DFT results

the gas-phase reaction BiH2(SH) → BiH + H2S was studied in ωB97M(2)//PBE0-D3(BJ) (remark: not checked against measurements; the products need a change of spin), where its one-step enthalpic barrier at 298 K equals 124.1 kJ/mol. hydrogen interstitial (H_i) in a-InGaZnO₄ quenched at a rate of 3 K/ps was studied in HSE (remark: a learned potential made the glass; not checked against measurements; leaves out levels buried in the valence band; some of its traps are shallow in r2SCAN, and may ionise in a larger cell), where its standard deviation over sites of the filled Kohn-Sham defect level (charge -1, as a hydroxyl beside two trapped electrons) equals 0.47 eV.